Pb2K (Fd-3m, No. 227) was studied in DFT-PBE, where its calculated bandgap equals 0.00 eV. Within DFT-r2SCAN, 4H-carborundum (P6_3mc, No. 186) is found to have a calculated bandgap of 2.60 eV. As measured, it has a band gap of 3.2 eV (4H, 298 K). Within DFT (LDA), a two-dimensional crystal of ordered In0.5Ga0.5S0.5Se0.5 (P3m1, No. 156) (thickness of 2 layers) is found to have a calculated bandgap of 1.13 eV. a (11-20)-oriented HfPdO3 surface (R-3, No. 148) (5.5 Å thick film) was studied in DFT-PBEsol (remark: doubtful: the cells may differ in a second way, such as a distortion that only some of them made, so their differences needn't come from the stated change), where its calculated bandgap equals 0.81 eV.